DFT results

Crystal, System, Theory, Remark, Segregation energy from a substitutional site in bulk W (negative if bound) (most stable site) [eV]
Re at the Σ9 (114)[1-10] symmetric tilt grain boundary in bcc W, one solute atom per 0.85 nm², PBEsol, the same calculation in r2SCAN missed its lab check, -0.73